Simulation summary

YRh2GaSi in P4/nmm by r2SCAN meta-GGA -> elastic stiffness constant C33 194.9 GPa, elastic stiffness constant C44 50.86 GPa, Poisson's ratio ν_H in the Hill approximation 0.371, polycrystalline longitudinal elastic wave velocity v_l 5.277 km/s, transverse wave speed c_T in a polycrystalline solid 2.390 km/s, Debye temperature from elastic constants 312.5 K
BaSrCu2S2F2 in P4mm by DFT-LDA -> elastic stiffness constant C33 120.1 GPa, elastic stiffness constant C44 51.34 GPa, Poisson's ratio ν_H in the Hill approximation 0.297, polycrystalline longitudinal elastic wave velocity v_l 5.059 km/s, transverse wave speed c_T in a polycrystalline solid 2.719 km/s, Debye temperature from elastic constants 354.1 K
beta-cristobalite-type GeO2 in I-42d, #122 by Hartree-Fock -> elastic stiffness constant C33 71.21 GPa, elastic stiffness constant C44 22.66 GPa, Poisson's ratio ν_H in the Hill approximation 0.173, polycrystalline longitudinal elastic wave velocity v_l 4.424 km/s, transverse wave speed c_T in a polycrystalline solid 2.782 km/s, Debye temperature from elastic constants 351.6 K; vs experiment: GeO2 (amorphous): Poisson's ratio 0.209 (298 K), longitudinal speed of sound 3.61 km/s (290 K), transverse speed of sound 2.21 km/s (290 K), Debye temperature 309 K (low-temperature limit)
TlIrS2 in P63/mmc, #194 by DFT-LDA -> elastic stiffness constant C33 78.36 GPa, elastic stiffness constant C44 23.65 GPa, Poisson's ratio ν_H in the Hill approximation 0.358, polycrystalline longitudinal elastic wave velocity v_l 3.443 km/s, transverse wave speed c_T in a polycrystalline solid 1.617 km/s, Debye temperature from elastic constants 201.7 K
Mo8Pd in I4/mmm, #139 by DFT (PBEsol) -> elastic stiffness constant C33 420.0 GPa, elastic stiffness constant C44 85.14 GPa, Poisson's ratio ν_H in the Hill approximation 0.360, polycrystalline longitudinal elastic wave velocity v_l 5.932 km/s, transverse wave speed c_T in a polycrystalline solid 2.773 km/s, Debye temperature from elastic constants 374.1 K
alpha-YSF in P4/nmm, #129 by DFT-LDA -> elastic stiffness constant C33 201.3 GPa, elastic stiffness constant C44 67.77 GPa, Poisson's ratio ν_H in the Hill approximation 0.269, polycrystalline longitudinal elastic wave velocity v_l 6.537 km/s, transverse wave speed c_T in a polycrystalline solid 3.676 km/s, Debye temperature from elastic constants 491.6 K
KRuAlH6 in P312, #149 by DFT (PBEsol) -> elastic stiffness constant C33 61.57 GPa, elastic stiffness constant C44 9.36 GPa, Poisson's ratio ν_H in the Hill approximation 0.303, polycrystalline longitudinal elastic wave velocity v_l 5.162 km/s, transverse wave speed c_T in a polycrystalline solid 2.742 km/s, Debye temperature from elastic constants 407.4 K
Pt4Pd4Ga in I4/mmm by DFT (PBEsol) -> elastic stiffness constant C33 293.4 GPa, elastic stiffness constant C44 97.49 GPa, Poisson's ratio ν_H in the Hill approximation 0.372, polycrystalline longitudinal elastic wave velocity v_l 4.488 km/s, transverse wave speed c_T in a polycrystalline solid 2.028 km/s, Debye temperature from elastic constants 278.6 K
Pb3Cl4Br2 in P-3m1, #164 by r2SCAN meta-GGA -> elastic stiffness constant C33 36.57 GPa, elastic stiffness constant C44 18.59 GPa, Poisson's ratio ν_H in the Hill approximation 0.370, polycrystalline longitudinal elastic wave velocity v_l 2.981 km/s, transverse wave speed c_T in a polycrystalline solid 1.355 km/s, Debye temperature from elastic constants 145.9 K
In2AlAs3 in I4/mmm, #139 by DFT (PBEsol) -> elastic stiffness constant C33 151.0 GPa, elastic stiffness constant C44 14.49 GPa, Poisson's ratio ν_H in the Hill approximation 0.339, polycrystalline longitudinal elastic wave velocity v_l 4.226 km/s, transverse wave speed c_T in a polycrystalline solid 2.084 km/s, Debye temperature from elastic constants 251.9 K
ZrB2C in R-3m, #166 by DFT (PBEsol) -> elastic stiffness constant C33 365.1 GPa, elastic stiffness constant C44 60.76 GPa, Poisson's ratio ν_H in the Hill approximation 0.268, polycrystalline longitudinal elastic wave velocity v_l 8.441 km/s, transverse wave speed c_T in a polycrystalline solid 4.755 km/s, Debye temperature from elastic constants 734.7 K
Ca2PdAu3Cd2 in P3m1 by r2SCAN meta-GGA -> elastic stiffness constant C33 103.4 GPa, elastic stiffness constant C44 24.89 GPa, Poisson's ratio ν_H in the Hill approximation 0.362, polycrystalline longitudinal elastic wave velocity v_l 3.337 km/s, transverse wave speed c_T in a polycrystalline solid 1.554 km/s, Debye temperature from elastic constants 187.0 K